{"formula": "AlSbO4 (aluminum antimonate)", "sg": "C2/m, no. 12", "xc": "hybrid DFT (HSE06)", "average distance from Al to its 6 nearest neighbors [Å]": 1.926}